First-principles data

spin-polarized r2SCAN+rVV10 on geometries relaxed without spin run on short-circuited W(110)/ZrO2(001)/W(110) capacitor with a polar Pca2_1 film, 8 cation planes thick, bcc W strained to fit the film, abrupt single-domain model, polarization counted from cubic fluorite, with 1 O removed for each outermost cation at its top interface, polarized away from the top interface (remark: the same calculation in HSE06 missed its lab check) finished: electron injection barrier at the electrode from which the polarization points away = 1.28 eV, conduction-band offset from the electrode Fermi level (P toward the interface) = 1.92 eV, depth of the valence-band maximum below the electrode Fermi level (P away from the interface) = 3.14 eV, Φ_p (P pointing toward the interface) = 2.50 eV
r2SCAN+rVV10 run on amorphous Si3N4 surface with 4.3 F/nm² and 4.3 NH/nm², etch step (*N)3SiF + H(g) → (*N)2SiHF + *N• (H• breaking the Si-N back bond, from the Si side), r(Si–F) 1.58 Å, r(Si–N) 1.73, 1.77 and 1.80 Å in the initial state, scission of the 1.80 Å bond, 1.16 nm² cell (remark: its edge-sharing tetrahedra may be unusually reactive; one patch of a glass that a learned potential made; one site of one small amorphous model; the surface is metastable, as it has a lower form) finished: ΔZPE_rxn (separated reactants → product) = 0.21 eV
r2SCAN with HSE06 band edges run on cubic La2O3, Si on the O site (SiO) (remark: r2SCAN misplaces the host's 4f levels; an unsure finite-size correction; the host's gap may be too narrow) finished: charge-state transition level (5+/4+) referenced to the VBM = 2.91 eV, charge-state transition level (5+/4+) under the CBM = 2.02 eV
HSE06-D3(BJ)//r2SCAN+rVV10 run on (101) surface of α-cristobalite SiO2 with 4.9 Q³ silanols per nm², reaction O-As(NMe2)2* + H2O → O-As(NMe2)(OH)* + HNMe2 (co-reactant's ligand exchange; following O-H* + As(NMe2)3 → O-As(NMe2)2* + HNMe2; the grafted As is bonded to one O of the surface), periodic cell with a 1.63 nm² cross section finished: calculated thin-slab E_g including surface states prior to reaction = 5.19 eV, vacuum-aligned highest occupied eigenvalue of the initial slab = -6.12 eV, vacuum-aligned lowest empty level of the slab before the surface reaction = -0.93 eV, calculated thin-slab E_g at the TS including surface states = 4.73 eV, calculated post-reaction bandgap of the thin slab with surface states included and any volatile product desorbed = 5.38 eV, energy of the slab's highest occupied state with respect to vacuum after reaction and desorption of any gaseous byproduct = -6.41 eV
r2SCAN molecular dynamics run on rearranged form of fluorinated wurtzite ZnO(10-10), with F, recoil ejection of F from the surface, kick along the outward normal to the F atom, which has 3 F-Zn bonds to the surface and lies 1.93 Å below the highest atom, 1.34 nm² cell at 0 K, one trajectory after a recoil of 7.238 eV finished: restoring force on the fluorine atom at t = 6.35 fs = 1.56 eV/Å, restoring force on the fluorine atom at t = 13.07 fs = 2.57 eV/Å, restoring force on the fluorine atom at t = 19.28 fs = 2.72 eV/Å, restoring force on the fluorine atom at t = 27.92 fs = 2.35 eV/Å, restoring force on the fluorine atom at t = 38.43 fs = 1.80 eV/Å, restoring force on the fluorine atom at t = 49.03 fs = 1.04 eV/Å
rev-vdW-DF2 run on WSSe homobilayer with atomic sequence Se-W-S-S-W-Se from the bottom, on the sliding pathway from AbA BcB to AbA CaC, anion sites in capitals, lowest plane first, at a biaxial strain of -2% (remark: not checked against measurements) finished: in-plane lattice constant held at that of the equally strained single layer = 3.169 Å, change in the vacuum-to-vacuum electric potential difference, top minus bottom = 133.6 mV, switchable 2D sheet polarization (half the size of the change in dipole per area normal to the plane) = 0.592 pC/m, C11 component of the monolayer's 2D stiffness tensor = 160.3 N/m, C12 component of the monolayer's 2D stiffness tensor = 30.1 N/m
HSE06-D3(BJ)//r2SCAN+rVV10 run on SrF2(111), reaction SrI2* → Sr vacancy + SrI2(g) at a top Sr atom (originally bonded to 7 F), 1.29 nm² cell (remark: not checked against measurements; a state may be metastable) finished: energy change on desorption of the etch product = 6.51 eV
r2SCAN+rVV10 run on SnO2 in the amorphous state, one Kr atom (remark: not checked against measurements; a learned potential made the glass; in some cells a lower path may be missing, or what the saddle joins is unconfirmed, or one of the path's saddles is unconfirmed, so the barrier may be too low, or the top is approximate, as no saddle converged) finished: permeation energy barrier ΔE_perm (top of the easiest pathway through the glass, with the free gas as zero), median value for 5 cells = 5.97 eV, zero-point-corrected permeation barrier (maximum along the most favorable pathway through the glass, referenced to the isolated gas-phase species, median of 5 simulation cells) = 5.99 eV, median percolation barrier for diffusion through 5 glass cells, each measured from its deepest site = 3.55 eV, diffusion barrier including zero-point energy, from the lowest-energy site to the top of the easiest path through the glass (median over 5 cells) = 3.55 eV
binary-encounter-Bethe (BEB) theory on G0W0 levels//ωB97X-D3(BJ) run on gaseous SnBrI2, name: bromodiiodotin (remark: not checked against measurements) finished: electron-impact ionization rate constant (Maxwellian EEDF, T_e = 2 eV) = 1e-15 m³/s, electron-impact ionization rate constant (Maxwellian EEDF, T_e = 3 eV) = 7.5e-15 m³/s, electron-impact ionization rate constant (Maxwellian EEDF, T_e = 5 eV) = 4.2e-14 m³/s, electron-impact ionization rate constant (Maxwellian EEDF, T_e = 10 eV) = 1.8e-13 m³/s
HSE06 on r2SCAN geometries run on non-crystalline In-Ga oxide of metal composition In:Ga = 1:5, Ga atom (bonded to 4 O at 1.82 to 1.89 Å) (the highest in coupling of 5 such), quenched sample no. 6, free of defects (remark: such values missed their lab check; a learned potential made the glass) finished: ⁷¹Ga NMR quadrupolar coupling parameter C_Q = 11.9 MHz
ωB97M-V without VV10//ωB97X-D3(BJ) run on gaseous Cu(nacnac)(OH2), name: aqua(N,N'-dimethyl-2,4-pentanediiminato)copper finished: dipole moment μ = 3.76 D
PBEsol on r2SCAN geometries run on RhSi in #62, Na on the Rh site (NaRh) (remark: not checked against measurements) finished: heat of solution of sodium (references: bulk Na and bulk Rh) = 3.78 eV